Simulation summary

Re(0001) with a surface layer of Au3Pd (T = 90 °C, strain = +0.8%)
functional: RPBE
d-band centre: -3.79 eV
lowest exchange energy with the second layer: 0.47 eV